{"formula": "molybdenum phosphide MoP", "sg": "P-6m2", "case": "vacancy-assisted Nb migration, on the Mo sublattice, in a pair with one Mo vacancy", "xc": "PBEsol on r²SCAN geometries", "remark": "not checked against measurements; a structure wasn't relaxed in its final electronic state; activation energies built on it missed their lab check", "activation energy for migration within the (001) plane [eV]": 4.20, "Em (3D), upper bound [eV]": 5.72, "highest saddle-point energy for solute jumps, relative to the most stable solute–vacancy pair [eV]": 3.99}